{"compound": "(110)-oriented cubic Ba2AuBi surface", "space_group": "Fm-3m, cubic", "method": "r2SCAN+rVV10", "γ_surf [J/m²]": 0.60}
{"compound": "(010)-oriented orthorhombic Tm2CdIn5 surface", "space_group": "Pbam, orthorhombic", "method": "DFT (r2SCAN)", "γ_surf [J/m²]": 0.94}
{"compound": "Gd2Co3Ga9", "space_group": "Cmcm", "system": "(100) surface", "method": "DFT (r2SCAN)", "γ_surf [J/m²]": 1.37}
{"compound": "(11-1)-oriented monoclinic CuCdGaS3 surface", "space_group": "Cc, monoclinic", "method": "r2SCAN+rVV10", "γ_surf [J/m²]": 0.74}
{"compound": "Heusler Co2NbAl", "space_group": "Fm-3m", "system": "(111) surface", "method": "DFT (r2SCAN)", "γ_surf [J/m²]": 2.99}
{"compound": "Rb3GaO3", "space_group": "C2/m", "system": "(11-1) surface", "method": "DFT (r2SCAN)", "γ_surf [J/m²]": 0.31}
{"compound": "(11-1)-oriented monoclinic Li2Ga7 surface", "space_group": "Cm, monoclinic", "method": "DFT (r2SCAN)", "remark": "may be polar", "γ_surf [J/m²]": 0.84}
{"compound": "(0001)-oriented rhombohedral Fe7Pt6 surface", "space_group": "R-3m, rhombohedral", "method": "DFT (r2SCAN)", "γ_surf [J/m²]": 1.98}
{"compound": "Bi10Te3", "space_group": "R-3m", "system": "(0001) surface", "method": "r2SCAN+rVV10", "γ_surf [J/m²]": 0.24}
{"compound": "(100)-oriented monoclinic BaPd2S4 surface", "space_group": "P2_1/m, monoclinic", "method": "r2SCAN+rVV10", "γ_surf [J/m²]": 0.87}
{"compound": "(331)-oriented cubic Tl2Ru2O7 surface", "space_group": "Fd-3m, cubic", "method": "DFT (r2SCAN)", "γ_surf [J/m²]": 1.04}
{"compound": "(100)-oriented monoclinic LaAu2Al3 surface", "space_group": "C2/m, monoclinic", "method": "DFT (r2SCAN)", "γ_surf [J/m²]": 1.18}